DFT results

compound	space group	case	method	total-energy difference E − E(ordered P3) [meV atom⁻¹]
GeSi3O8	P321	P321 order with 12% unlike pairs	rigid-ion Morse (force field)	1.384